Calculated properties

Li2SrGeS4 [I-42m], (100) surface, 13.0 Å film
functional: PET-OMAD-S (machine-learned potential)
specific surface energy: 0.43 J m⁻²

tetragonal MgCaSi2P4 [I-4], (1 0 0) facet, 6.3 Å film
functional: DFT (r2SCAN)
remark: doubtful: it includes the strain energy of another functional's geometry
specific surface energy: 0.89 J m⁻²